Computed values

Task: estimate the RPBE//r2SCAN+rVV10 result for the etch reaction AlF3(s) + H2(g) → AlHF2(g) + HF(g) of bulk AlF3 (R-3c) (remark: only r2SCAN+rVV10 has a lab check's verdict).
Answer: overall reaction energy per atom removed 3.24 eV

Task: estimate the RPBE//r2SCAN+rVV10 result for the reaction Zr* + 4 F* + 2 PMe3(g) → Zr vacancy + ZrF4(PMe3)2(g) at a top Zr atom (originally bonded to 6 F) on β-ZrF4(100) (1.54 nm² cell) (remark: not checked against measurements).
Answer: overall reaction energy per atom removed -0.01 eV

Task: estimate the rev-vdW-DF2//r2SCAN+rVV10 result for the reaction Al* + 3 F* + 2 SiI4(g) → Al vacancy + AlFI2(g) + 2 SiFI3(g) at a top Al atom (originally bonded to 3 F and 3 O) on fluorinated α-Al2O3(0001), with 10.2 F per nm² (in a rebuilt form of the surface, 1.37 nm² cell) (remark: r2SCAN+rVV10 missed its lab check on which materials etch; the starting site has a lower form; the surface has many rebuilt forms, and lower ones may exist).
Answer: overall reaction energy per atom removed 3.71 eV

Task: estimate the HSE06-D3(BJ)//r2SCAN+rVV10 result for the reaction Hf* + 4 Cl* + CH3SH(g) → Hf vacancy + HfCl3(SCH3)(g) + HCl(g) at a top Hf atom (originally bonded to 4 O and 3 Cl) on chlorinated monoclinic HfO2(-111), with 9.2 Cl per nm² (1.31 nm² cell) (remark: r2SCAN+rVV10 missed its lab check on which materials etch; includes the strain of a crowded layer; may include a rearrangement of the surface).
Answer: overall reaction energy per atom removed 2.53 eV